DFT results

SOGGA predicts that a (110) film of MnCoPtGa (approximately 8 Å thick, with Ni on the outermost Co sites) has a work function of 4.7 eV.
r²SCAN gives the (100) orthorhombic CaCuAl surface (Pnma) (slab thickness = 7.0 Å) a work function of 3.7 eV.
HSE12s predicts that a (110) film of Pt8Pd (approx. thickness: 12 Å, orientation: {100} (parent cubic basis), substitution: Ni for outermost Pt) (remark: doubtful) has a work function of 3.5 eV.
GGA-PBEsol gives the (101) tetragonal TiZn surface (P4/mmm) (slab thickness = 18.0 Å) a work function of 4.4 eV.
r²SCAN gives the (100) surface of IrBiSb (P21/c) (18.3 Å film) (remark: doubtful) a work function of 4.6 eV.
r²SCAN gives the (110) surface of Ti5TaCo4 (P4/mmm) (8.3 Å film) (remark: doubtful) a work function of 4.2 eV.
SG4 gives the (100) tetragonal Zr2Si surface (I4/mmm) (slab thickness = 7.7 Å) a work function of 3.4 eV.
DFT-LDA gives a (100) film of TiIrAu (≈13-Å-thick layer with the outermost Au substituted by Cu, indices in the ordered crystal's lattice basis) a work function of 4.6 eV.
r2SCAN+SOC predicts that the (001) orthorhombic ZrInSn surface (Cmcm) (slab thickness = 8.3 Å) has a work function of 4.1 eV.
r²SCAN gives the (101) tetragonal NiFe surface (I41/amd) (slab thickness = 12.5 Å) a work function of 4.4 eV.
r²SCAN predicts that the (010) orthorhombic TiNb2Mo3 surface (Cmm2) (slab thickness = 9.0 Å) has a work function of 4.5 eV.
BLYP gives the (110) monoclinic Au3Sn2Sb2 surface (C2/m) (slab thickness = 4.0 Å) a work function of 3.9 eV.
GGA-PBEsol predicts that the (10-10) hexagonal MoNi5 surface (P-62m) (slab thickness = 11.3 Å) has a work function of 4.9 eV.
HSE predicts that the (10-10) hexagonal LaAg3In2 surface (P63/mmc) (slab thickness = 8.3 Å) has a work function of 4.0 eV.
optB88-vdW predicts that the (100) tetragonal La2Au2Al surface (P4/mbm) (slab thickness = 11.8 Å) has a work function of 2.2 eV.
HSE gives the (11-20) hexagonal Mn2AsSb surface (P-6m2) (slab thickness = 5.6 Å) a work function of 4.4 eV.
PBEsol+SOC gives a (001) film of Fe2Pd6Ag (slab thickness of about 8 Å, surface indexed in the ordered cell) a work function of 4.4 eV.
GGA-PBEsol predicts that the (100) surface of RbAg3Se2 (C2/m) (15.0 Å film) has a work function of 3.9 eV.
HSE predicts that the (110) tetragonal HfAuAg surface (P4/mmm) (slab thickness = 5.0 Å) has a work function of 4.4 eV.
GGA-PBEsol gives the (101) tetragonal NiCuIn4 surface (P4/mmm) (slab thickness = 10.7 Å) a work function of 4.1 eV.
GGA-PBEsol predicts that the (10-10) surface of Nb6CN2 (P-31m) (18.4 Å film) has a work function of 3.7 eV.
MS0 gives the (101) tetragonal MgHf2Ir3 surface (P4/mmm) (slab thickness = 9.0 Å) a work function of 3.7 eV.
vdW-DF3-opt1 gives the (110) tetragonal Y2TeSe surface (P4mm) (slab thickness = 14.5 Å) a work function of 3.1 eV.
GGA-PBEsol predicts that the (100) surface of CaPtPdGa2 (P4/nmm) (4.1 Å film) has a work function of 3.8 eV.